First-principles data

| Formula | Case | Method | Remark | Result |
|---|---|---|---|---|
| initially clean AlN(10-10) with 6.5 nm⁻² of N replaced, each by 3 F | lateral cell area of 0.93 nm² | r2SCAN+rVV10 | a rebuilt layer, which a real surface needn't reach; from a provisional projection | back-bond strength as mean ICOHP before modification, Al–N bonds that stay intact at surface Al bonding to 1 added F -5.86 eV; average Al-N back-bond ICOHP after surface modification (unbroken bonds, surface Al with 1 added F) -6.03 eV |
| initially unpassivated TiN(100) with hydrogen adsorbed to an areal density of 11.2 atoms/nm² | lateral cell area of 0.71 nm² | r2SCAN+rVV10 | a rebuilt layer, which a real surface needn't reach; from a provisional projection | back-bond strength as mean ICOHP before modification, Ti–N bonds that stay intact at surface Ti bonding to 1 added H -3.38 eV; average Ti-N back-bond ICOHP after surface modification (unbroken bonds, surface Ti with 1 added H) -3.47 eV |
| β-Si3N4(10-10) slab, initially unpassivated, carrying adsorbed chlorine at an areal density of 6.0 atoms/nm² | lateral cell area of 1.32 nm² | r2SCAN+rVV10 | a rebuilt layer, which a real surface needn't reach; from a provisional projection | back-bond strength as mean ICOHP before modification, Si–N bonds that stay intact at surface Si bonding to 1 added Cl -9.27 eV; average Si-N back-bond ICOHP after surface modification (unbroken bonds, surface Si with 1 added Cl) -7.94 eV |
| clean (100) surface of cubic TaN after uptake of 20.8 Cl atoms/nm² | lateral cell area of 0.77 nm² | r2SCAN+rVV10 | a rebuilt layer, which a real surface needn't reach; from a provisional projection; r2SCAN+rVV10's magnetism here may be an artefact; the slab may be too thin; the starting surface has a lower form | bond-averaged ICOHP before surface treatment for the retained back bonds to nitrogen of a raised surface tantalum atom binding 1 added Cl -3.29 eV; average ICOHP of the intact Ta–N back bonds after modification for a lifted surface Ta atom bonded to 1 added Cl -3.77 eV |